First-principles data

According to r2SCAN+D3(BJ), 1T-HfSe2 (uniaxial [11-20] strain of -0.8%) (remark: without LO-TO splitting) has an ω_max(Γ) of 225 cm-1. At the r2SCAN level, Pd3In2 (space group I4/mmm) (remark: without LO-TO splitting) shows an ω_max(Γ) of 167 cm-1. At the r2SCAN level, CuIr3 (space group #65) (uniaxial [100] strain of +1.2%) (remark: without LO-TO splitting) shows an ω_max(Γ) of 212 cm-1. At the r2SCAN level, Ba2O5Tl2 (space group #46) (remark: without LO-TO splitting) shows an ω_max(Γ) of 576 cm-1. At the PBEsol level, ordered Si1.5Ge1.5N4 (space group #166) (remark: without LO-TO splitting) shows an ω_max(Γ) of 900 cm-1. According to PET-OMAD-S (machine-learned potential), InGa3Al3N7 (space group R3m) (remark: without LO-TO splitting) has an ω_max(Γ) of 783 cm-1. At the PET-OMat-S (machine-learned potential) level, Al4Cu5Ta (space group #123) (remark: without LO-TO splitting) shows an ω_max(Γ) of 308 cm-1. At the r2SCAN+D3(BJ) level, S3TeVZr (space group #156) (remark: without LO-TO splitting) shows an ω_max(Γ) of 359 cm-1.